Compound  Space group  Functional  net spin moment [μB per atom]
TlCaBr3  R3c  r2SCAN+rVV10  0.00
Al3BO6  Pnma, orthorhombic  r2SCAN+rVV10  0.00
Y2RuIrGa2  Pmc2_1, orthorhombic  GGA-PBE  0.00
Ba3C2Te2  P-3m1  r2SCAN meta-GGA  0.00